DFT results

With DFT-r2SCAN, we obtain for the (010) face of In₃PAsSb in No. 44 (d_slab = 4.4 Å) a surface energy of 0.44 J/m².
With SCAN, we obtain for the (100) surface of In4AlP2As3 in C2 (4.7 Å film) (remark: doubtful: it includes the strain energy of another functional's geometry) a surface energy of 1.03 J/m².
Calculations on the (010) face of orthorhombic magnesium silicon nitride in No. 33 (d_slab = 16.2 Å) with DFT-PBEsol yield a surface energy of 2.13 J/m².
With MACE-MPA-0 (machine-learned potential), we obtain for the (100) face of Ga₃As₂Sb in No. 119 (d_slab = 6.2 Å) a surface energy of 0.50 J/m².
With DFT-PBEsol, we obtain for the (001) surface of Y2O3 in P-421c (5.9 Å film) a surface energy of 1.26 J/m². When Y2O3 (cubic, Ia-3) is measured, the mean surface energy is 1.66 J/m² (surface enthalpy).
Calculations on the (001) surface of CdO in Fm-3m (7.1 Å film) with DFT-PBEsol yield a surface energy of 0.68 J/m². Experimentally, CdO (Fm-3m) has a mean surface energy of 0.5 J/m² (rough surface enthalpy from heat of dissolution of powder, heat of solution calorimetry).
With DFT-PBEsol, we obtain for the (100) face of CuSn₄AuBi₄ in No. 5 (d_slab = 13.2 Å) (remark: doubtful: it includes the strain energy of another functional's geometry) a surface energy of 0.46 J/m².
Calculations on the (110) face of TiAu₂ in No. 139 (d_slab = 9.7 Å) with MACE-MPA-0 (machine-learned potential) yield a surface energy of 1.09 J/m².
Calculations on the (101̄0) face of wurtzite gallium arsenide in No. 186 (d_slab = 13.8 Å) with DFT-PBE (remark: doubtful: it includes the strain energy of another functional's geometry) yield a surface energy of 0.48 J/m². Experiment gives GaAs (F-43m) a surface energy of 0.87 J/m² ((110) face, fracture energy, fracture experiments).
Calculations on the (112̄0) face of CoPdNi in No. 156 (d_slab = 5.3 Å) with DFT-PBE yield a surface energy of 1.76 J/m².
Calculations on the (001) face of hafnium phosphide in No. 225 (d_slab = 10.5 Å) with DFT-PBEsol (remark: doubtful: it includes the strain energy of another functional's geometry) yield a surface energy of 0.99 J/m².
With DFT (LDA), we obtain for the (112̄0) face of FeNiSi₄ in No. 166 (d_slab = 7.6 Å) (remark: doubtful) a surface energy of 1.95 J/m².
With DFT-PBEsol, we obtain for the (110) face of MoGeSi in No. 107 (d_slab = 9.3 Å) (remark: doubtful: it includes the strain energy of another functional's geometry) a surface energy of 2.16 J/m².
With PET-MAD-S 1.6 (machine-learned potential), we obtain for the (001) face of C49 hafnium disilicide (d_slab = 5.5 Å) a surface energy of 1.84 J/m².
With PET-OMat-S (machine-learned potential), we obtain for the (101̄0) face of TiReSi in No. 189 (d_slab = 19.5 Å) a surface energy of 2.65 J/m².
With PET-MAD-S 1.6 (machine-learned potential), we obtain for the (010) face of RbAgHfTe₃ in No. 11 (d_slab = 8.3 Å) a surface energy of 0.33 J/m².
Calculations on the (111) surface of fluorite-type CoSi2 in Fm-3m (9.2 Å film) with RPBE (remark: doubtful: it includes the strain energy of another functional's geometry) yield a surface energy of 1.42 J/m².
With rev-vdW-DF2, we obtain for the (010) surface of ZrTiNbN3 in Imm2 (8.8 Å film) (remark: doubtful: it includes the strain energy of another functional's geometry) a surface energy of 1.62 J/m².
With DFT-PBE, we obtain for the (001) surface of PdTe2 in Pa-3 (6.7 Å film) a surface energy of 0.18 J/m².
Calculations on the (110) face of zinc-blende mercury sulfide (d_slab = 14.6 Å) with DFT-PBEsol yield a surface energy of 0.24 J/m².
With PET-OMat-S (machine-learned potential), we obtain for the (112̄0) face of InBAsBi in No. 160 (d_slab = 6.2 Å) a surface energy of 0.40 J/m².
Calculations on the (112̄0) face of hexagonal titanium diboride (d_slab = 7.5 Å) with DFT-PBEsol yield a surface energy of 4.40 J/m².
Calculations on the (111) face of aluminum in No. 225 (d_slab = 11.6 Å) with MEAM (force field) yield a surface energy of 0.63 J/m². Experimentally, Al (Fm-3m) has a mean surface energy of 1.14 J/m² (in ultra high vacuum or helium).
Calculations on the (110) face of TiNbGe₂Si₂ in No. 22 (d_slab = 8.5 Å) with PET-OMAD-S (machine-learned potential) yield a surface energy of 2.27 J/m².
With DFT-PBE, we obtain for the (112̄0) face of YAlN₂ in No. 160 (d_slab = 3.4 Å) a surface energy of 0.84 J/m².
With DFT-PBEsol, we obtain for the (010) face of MgCdZn₂O₄ in No. 38 (d_slab = 11.8 Å) a surface energy of 2.40 J/m².
With DFT (LDA), we obtain for the (110) face of B1 hafnium carbide (d_slab = 4.9 Å) a surface energy of 4.18 J/m². In experiments on HfC (phase not stated), the mean surface energy is 1.825 J/m² (1773 K, multiphase equilibrium).
With BLYP, we obtain for the (0001) face of C40 chromium disilicide in No. 180 (d_slab = 10.6 Å) (remark: doubtful: it includes the strain energy of another functional's geometry) a surface energy of 1.18 J/m².
With DFT-PBE, we obtain for the (101̄0) face of Pb₃STe₂ in No. 164 (d_slab = 7.8 Å) a surface energy of 0.32 J/m².
Calculations on the (100) face of AlNO₄ in No. 4 (d_slab = 3.9 Å) with MACE-MPA-0 (machine-learned potential) yield a surface energy of 0.39 J/m².
Calculations on the (110) face of tetragonal silver gallium sulfide (d_slab = 4.0 Å) with DFT-PBEsol yield a surface energy of 0.38 J/m².
With MACE-MPA-0+D3(BJ) (machine-learned potential), we obtain for the (112̄0) face of wurtzite magnesium telluride in No. 186 (d_slab = 11.4 Å) a surface energy of 0.46 J/m².